First-principles data

With RS-DDH, we obtain for a neutral vacant O site (Va_O) (site 4 of 6) in Ta2NbVO10 in #38 (supercell size: 28 atoms) a theoretical maximum bandgap in the neighbourhood of the Fermi energy of 3.151 eV, a theoretical HOMO-LUMO gap of 3.151 eV, a total spin magnetic moment of the cell of 2 μB and a largest local spin magnetic moment μ_spin of 0.779 μB. With DFT-r2SCAN, we obtain for Sn replacing Ga (Sn_Ga) (site 1 of 2) in Mg3Ga2Si3N8 in #81 (substitution level 1/4) a theoretical maximum bandgap in the neighbourhood of the Fermi energy of 3.096 eV and a theoretical HOMO-LUMO gap of 0.000 eV. Calculations on C replacing Si (C_Si) (site 1 of 4) in silicon dioxide (SiO2) in #5 (12.5% C substitution) with mBEEF yield a theoretical maximum bandgap in the neighbourhood of the Fermi energy of 6.567 eV and a theoretical HOMO-LUMO gap of 6.567 eV. Experimentally, undoped SiO2 (quartz, P3121) has a band gap of 9.0 eV (approximate). Calculations on ordered Mg0.5Zn0.5Se0.5Te0.5 in #160 with sX-LDA yield a theoretical maximum bandgap in the neighbourhood of the Fermi energy of 2.087 eV and a theoretical HOMO-LUMO gap of 2.087 eV.